formula, symmetry, system, method, remark, electron work function [eV]
Ta4NbMo5, P4/mmm, "(110) surface, 4.5 Å film", vdW-DF2, -, 4.3
CrPd4Au4, I4/mmm, "(110) face, 11.9 Å film", r2SCAN, not the ground state, 5.1
Mn3Fe5, R-3m, "(11-20) face, 4.8 Å film", r2SCAN, doubtful, 4.0
MgPd3Au3, P63/m, "(0001) surface, 9.3 Å film", r2SCAN+D3(BJ)-ATM, doubtful, 5.0
TaPtS2Se2, Cm, "two-dimensional (2D) nanosheet, 3 layers", BEEF-vdW, doubtful, 5.1
YRhPO, P4/nmm, "(100) surface, 3.9 Å film", MS-B86bl, -, 4.4
Ir3PtAl4, P4/mmm, "(110) surface, 8.2 Å film", MS-PBEl, -, 5.1
Sc4NiCu3, P4/mmm, "(110) face, 6.7 Å film", PBEsol, -, 3.5
BaGa3Al, I4mm, "(100) surface, 6.8 Å film", rev-vdW-DF2, -, 3.8
Sr5Si4, C2/m, "(010) face, 4.8 Å film", PBEsol, -, 2.4
Ta3MnRu2, -, "(110)-oriented slab, about 9 Å thick, with Fe for the outermost Mn", r2SCAN, -, 4.6
AuAg3, C2/m, "(010) surface, 5.7 Å film", LDA, -, 4.5
Ta2MoS5Se, Cm, "two-dimensional (2D) nanosheet, 2 layers", r2SCAN+rVV10, doubtful, 6.0
BaAs3, P2_1/c, "(010) face, 11.7 Å film", r2SCAN, -, 4.0
ScAl2, P6_3/mmc, "(10-10) face, 9.2 Å film", r2SCAN, -, 3.7
RuPtP, -, "(110)-oriented slab, about 8 Å thick", LDA, -, 5.1
TaSe2 (tantalum diselenide), -, two-dimensional (2D) nanosheet, r2SCAN, -, 5.5
VPt3Zn2, -, "(110) film, about 8 Å thick ({110} on the underlying tetragonal axes), with Ni for the outermost Pt", PBEsol, -, 4.4
Sc2RuZn2, I4/mmm, "(110) surface, 6.8 Å film", HISS, -, 4.1
Zr3Ga3Al, C2/m, "(100) face, 9.7 Å film", PBEsol, -, 3.8
CoPd, -, "(10-10) film, about 9 Å thick ({211} on the underlying cubic axes), with Ir for the outermost Pd", r2SCAN, -, 4.9
Co2ZnGe, P4/mmm, "(110) face, 4.0 Å film", r2SCAN+SOC, -, 4.6
ZrS2 (zirconium disulfide), -, "substitutional As impurity at the S site (As_S) in a sheet, 1 in 24", LDA, doubtful, 6.5
NbPdZn2, -, "(110)-oriented slab, about 8 Å thick (on the ordered crystal's own axes), with Ta for the outermost Nb", BLYP, -, 3.6
Fe2Pt3Ni, P4/mmm, "(110) face, 5.7 Å film", r2SCAN, -, 5.1
Y4Ru2Ag, -, "(0001)-oriented slab, about 8 Å thick (on the ordered crystal's own axes), with La for the outermost Y", PBEsol, -, 2.3
LaRu2P2, I4/mmm, "(101) face, 11.3 Å film", r2SCAN, -, 4.7
TiNb, -, "(110)-oriented slab, about 14 Å thick, with Ta for the outermost Nb", r2SCAN, -, 4.7
Pd2Ni6N, Fm-3m, "(111) surface, 16.9 Å film", MGGAC, -, 5.2
UReB4, Cmmm, "(010) face, 9.3 Å film", r2SCAN, -, 3.1
Hf5Te4, I4/m, "(110) face, 22.5 Å film", rev-vdW-DF2, -, 3.7
NbRh, P2_1/m, "(010) face, 13.6 Å film", optPBE-vdW, -, 4.7